Calculated properties

formula & case & method & remark & ¹⁷O quadrupolar coupling constant C_Q [MHz] & η$_{Q}$ \\
\hline
InGaZnO$_{4}$ (amorphous, low density, 5.53 g/cm³) & O atom (bonded to 2 In, 1 Ga and 1 Zn; 2.38 Å from the defect) at an O vacancy (charge +2; the missing O was bonded to 2 In and 1 Ga; nearest metals In at 2.1 Å, In at 2.5 Å, Ga at 2.6 Å, Ga at 3.2 Å and Zn at 3.6 Å) & r²SCAN & such values missed their lab check; a learned potential made the glass; includes a lasting rearrangement of the glass & -0.78 & 0.57 \\